First-principles data

formula & case & theory & remark & log10 of the uptake rate ratio of Cu(111) to HfO$_{2}$ at 150 °C & log10 of the uptake rate ratio of Cu(111) to HfO$_{2}$ at 250 °C & log10 of the uptake rate ratio of Cu(111) to HfO$_{2}$ at 350 °C \\
\hline
clean Cu(111) vs. amorphous HfO$_{2}$ with 6.7 OH/nm² & initial uptake of Hf(NO3)4 with no inhibitor, precursor gas at 10 Pa & transition-state theory on rev-vdW-DF2//r²SCAN+rVV10 (no better than guessing on published processes) & this method missed its lab check on sticking probabilities; first steps on ideal surfaces, not a film's selectivity; one patch of a glass that a learned potential made; this approach missed its lab check on selectivity; uptake on Cu(111) may be too high; uptake on HfO2 may be too high & 0.0 & 0.0 & 0.1 \\